DFT results

Crystal; Symmetry; Functional; ρ_calc [g/cm3]; E_hull (compound itself excluded from the hull) [meV per atom]; Crystal binding energy relative to isolated atoms [eV atom⁻¹]; N(EF) [per eV per atom]
Fe3 Ni4 Sb4; P-43m; r2SCAN; 7.58; 120; 3.96; 0.30